One HF molecule in hydrogenated amorphous silicon nitride (a-SiN:H, 20 at.% H, Si44N62H26 supercell) was studied in rev-vdW-DF2 on r²SCAN+rVV10 geometries (remark: not checked against measurements; the glass is a bond-switching model; for the intact gas, which may also react with the glass; may be too low, as a cell with no path isn't counted; in some cells one of the path's saddles is unconfirmed, so the barrier may be too low), where its overall permeation barrier along the optimal minimum-energy path (MEP) through the glass, referenced to the isolated gas species (3-cell median) equals 0.33 eV and its median E_a for diffusion (highest transition state on the easiest route through the glass vs. the most stable site, n = 3 cells) equals 1.04 eV.